Calculations on H trapped at a vacancy of V in VN (P-6m2) with PBEsol on rescaled r²SCAN geometries (remark: not checked against measurements) yield a log₁₀ c<sub>v</sub> for 50% H trapping at 100 °C (c<sub>v</sub> in vacancies per host atom) of -9.1, a log₁₀ c<sub>v</sub> for 50% H trapping at 400 °C (c<sub>v</sub> in vacancies per host atom) of -5.6 and a log₁₀ c<sub>v</sub> for 50% H trapping at 800 °C (c<sub>v</sub> in vacancies per host atom) of -4.0.